Crystal, Symmetry, Theory, Result
WNb4, I4/m, PBEsol+DMFT, calculated band gap 0.00 eV
Fe2CoMn3Ni2, R3m, r2SCAN meta-GGA, density of states within about 0.2 eV of the Fermi level 0.808 states/eV per atom; spin polarisation near the Fermi level -61.79 %; largest spin moment on one atom 3.683 μB
InPd3, Pm-3m, WC, elastic constant C44 76.52 GPa; Poisson's ratio (Hill average) 0.375; longitudinal speed of sound in a polycrystal 4.485 km/s; transverse speed of sound in a polycrystal 2.007 km/s; elastic Debye temperature 268.8 K
Mo2Zr3HfSi4, Cm, r2SCAN meta-GGA, volume 17.0 Å³ per atom